First-principles data

When K3PrS3 in R3c is calculated with r2SCAN, the ΔEf is -1.74 eV per atom.
When C2F3Sb in Pm, monoclinic is calculated with r²SCAN+rVV10, the ΔEf is -1.65 eV per atom.
When AsN2U2 in P-3m1, trigonal is calculated with PBE, the ΔEf is -1.29 eV per atom.
When K2O12P4Sr in I-4, tetragonal is calculated with r2SCAN, the ΔEf is -2.60 eV per atom.
We ran PBE on C3Cl6Lu4N6 in C2, monoclinic and found that its ΔEf is -1.40 eV per atom.
We ran r2SCAN on potassium cuprate(III) (KCuO2) in Cmcm, orthorhombic and found that its ΔEf is -1.16 eV per atom.
We ran HSE06+D3 on Cu2ZnSiSe4 in I-42m and found that its ΔEf is -0.51 eV per atom.
When KMn2O4 in P21/m, monoclinic is calculated with r²SCAN+U, the ΔEf is -2.01 eV per atom.
We ran PBE on YRh4Si2 in P42/mnm and found that its ΔEf is -0.89 eV per atom.
We ran r²SCAN+U on RbCr2F6 in C2/m and found that its ΔEf is -2.97 eV per atom.
When YC2 in P42/mnm is calculated with PBE, the ΔEf is -0.09 eV per atom. In experiments on YC2 (I4/mmm), the formation enthalpy is -26 kcal/mol (298.15 K).
We ran r²SCAN+rVV10 on Au2O4Pd in I41/a, tetragonal and found that its ΔEf is -0.19 eV per atom.